First-principles data

Rb2TeI2Cl4 (space group I4/mmm)
functional: an independent-particle absorption spectrum (r2SCAN+rVV10, shifted to HSE06's gap)
Δn at 589 nm: 0.779
refractive index at 589 nm: 2.47
calculated energy of the absorption threshold above the fundamental gap: 0.55 eV

La4Zn3As8 (space group P-42m)
functional: PET-MAD, harmonic, on a structure that the potential relaxed and DFT didn't
lowest Γ-point optical phonon frequency from a machine-learned potential (negative if imaginary): 41 cm⁻¹
highest zone-centre mode wavenumber from an ML force field neglecting LO/TO splitting: 209 cm⁻¹
lowest phonon frequency at cell-doubling wavevectors from a machine-learning potential (negative if imaginary): 30 cm⁻¹
largest imaginary phonon frequency from a machine-learning potential (given as negative, 0 if none): -44 cm⁻¹
MLIP maximum phonon frequency: 209 cm⁻¹

Ti2OsC (space group I4mm)
functional: DFT-r2SCAN
ΔEf: -0.76 eV/atom

strontium uranate (space group Cmmm)
functional: DFT-r2SCAN
signed distance to the hull of all other phases (positive above): 92 meV per atom